formula & system & method & remark & result \\
\hline
adsorbed Ir monomer on the p(2×2) buckled-dimer phase of clean Ge(100) & surface reaction allowed & rev-vdW-DF2 & the same calculation in r2SCAN+rVV10 missed its lab check; it reacts with the surface, and a lower structure may well be missing & E_b = E_slab + E_atom − E_slab+atom 6.08 eV \\
gas-phase DI process e⁻ + Zr(SiCl₃)Cl₃ → 2e⁻ + ZrCl₃⁺ + SiCl₃ & - & ωB97M-V//ωB97X-D3(BJ) & not checked against measurements & thermochemical onset at 0 K 10.34 eV \\
tetragonal P42/nmc ZrO₂ with Ti substituting 37.5% of the cations & unstressed, disorder represented by a single Zr₂₀Ti₁₂O₆₄ quasirandom cell & r²SCAN+rVV10 & this method missed its lab check; the tetragonal cell is distorted, and is tetragonal only on average & ΔE vs. monoclinic (P2_1/c) 25.2 meV per formula unit \\
formation of CH₂CHC* and an adsorbed hydrogen atom from CH₃CHC* on silicon-terminated C49-type TiSi₂(021) (Miller indices for a < c < b) & - & harmonic transition-state theory on optB88-vdW//rev-vdW-DF2 & the same calculation in rev-vdW-DF2 missed its lab check on barriers & base-10 logarithm of the forward reaction rate constant in s⁻¹ at 200 °C 4.1; base-10 logarithm of the forward reaction rate constant in s⁻¹ at 300 °C 5.7; base-10 logarithm of the forward reaction rate constant in s⁻¹ at 400 °C 6.7; log10(k_rev/s⁻¹) at 300 °C, per site at unit coverages 4.0 \\
substitutional H on an O site in amorphous indium zinc oxide (In/Zn = 1/2) & average over sites & DFT-HSE06 & a learned potential made the glass; not checked against measurements; the RPA puts such levels lower in energy; some of its traps are shallow in r2SCAN, and may ionise in a larger cell & charge-state transition level (1+/1−) under the CBM -0.99 eV; E_CBM − ε(+1/-1), with any energy-lowering hop made in each charge state -1.03 eV \\
amorphous In-Ga oxide (In:Ga = 2:1) & In atom (bonded to 6 O at 2.07 to 2.25 Å), defect-free, quenched sample 2 & DFT-r2SCAN & such values missed their lab check, which had only other elements; a learned potential made the glass & C_Q(¹¹⁵In) -244 MHz; electric-field-gradient (EFG) asymmetry η 0.25 \\
Pb impurity at the Σ9 (221)[11̄0] symmetric tilt grain boundary in face-centered cubic Au & one impurity atom per 0.77 nm² & DFT-r2SCAN & not checked against measurements & ΔE_seg,FS from substitutional bulk Au, minimum-energy site on either fracture surface, negative if bound -1.49 eV \\
amorphous HfO2 with 6.7 OH per nm² & reaction SiMe2(nBu)(NMe2) → SiMe2(nBu)* + NMe2* (SiMe2(nBu)(NMe2) = butyl(dimethylamino)dimethylsilane), 1.19 nm² cell, gas at 10 Pa & transition-state theory on HSE06-D3(BJ)//r²SCAN+rVV10 & r2SCAN+rVV10 missed its lab check on sticking probabilities; a lower path may exist; crowded by its periodic images; one patch of a glass that a learned potential made; the product can fall back, so it assumes a further step that takes 1 s; with estimated vibrations & lg(r_net / s⁻¹) per site, competing pathways excluded, T = 150 °C -21.0; lg(r_net / s⁻¹) per site, competing pathways excluded, T = 250 °C -19.3; lg(r_net / s⁻¹) per site, competing pathways excluded, T = 350 °C -19.0; lg(r_net / s⁻¹) per site, competing pathways excluded, T = 450 °C -18.8 \\